First-principles data

ZrN [Fm-3m], Si diffusion via vacancies, substitutional on the N site, paired with V_N by optB86b-vdW on r2SCAN geometries (remark: not checked against measurements) -> solute–vacancy binding energy (positive = attractive) 0.19 eV
TiC [Fm-3m], Co diffusion via vacancies, substitutional on the Ti site, paired with V_Ti by RPBE on r2SCAN geometries (remark: not checked against measurements) -> solute–vacancy binding energy (positive = attractive) 0.91 eV